{"compound": "Ga15AlTe8Se32", "space_group": "I-4", "system": "(101) surface", "method": "r2SCAN meta-GGA", "E_surf [J/m^2]": 0.3}
{"compound": "MnBe15Sn16P32(101) surface", "space_group": "#81", "method": "r2SCAN meta-GGA", "E_surf [J/m^2]": 1.0}